DFT results

Task: estimate the PBEsol result for MnRhPtAu in Pmmm.
Answer: density of states within about 0.4 eV of the Fermi level 0.957 states/eV per atom, shear modulus (Hill average) 85.56 GPa, Young's modulus (Hill average) 226.4 GPa, highest zone-centre vibration of the computed cell 220.0 cm⁻¹, largest spin moment on one atom 3.713 μB and Poisson's ratio (Hill average) 0.323